crystal	space group	system	method	remark	electron work function [eV]
Au5Cu(10-10) slab	P-62m	17.0 Å film	r2SCAN+SOC	-	5.01
PdAuAgIn(100) slab	I-4m2	8.3 Å film	DFT-r2SCAN	-	4.42
GdRuSi	P4/nmm	(100) surface, 8.3 Å film	DFT-r2SCAN	-	3.62
Ir3Ge(101) slab	I4/mcm	4.4 Å film	r2SCAN+SOC	-	4.98
CaLaPd4Ga2	P-6m2	(11-20) surface, 4.4 Å film	DFT-HSE06	-	3.33
TiAg4(100) slab	I4/m	6.4 Å film	HSEsol	-	4.35
FeCo4Ni(11-20) slab	P3m1	7.4 Å film	HSE12	doubtful: the run may have ended in a false, metastable or unconverged electronic or spin state	4.02
Y5PtAu4(110) slab	P4/mmm	10.0 Å film	DFT-PBEsol	-	3.32
Hf2Mo3Si4(010) slab	P2_1/c	10.0 Å film	DFT-r2SCAN	-	3.78
Fe2Si(10-10) slab	P-62m	11.1 Å film	DFT-r2SCAN	-	4.65
VNi2Ga(100) slab	I4/mmm	5.9 Å film	MGGAC	-	4.72
Co3PtPd(11-20) slab	R3m	6.6 Å film	DFT-PBEsol	-	4.75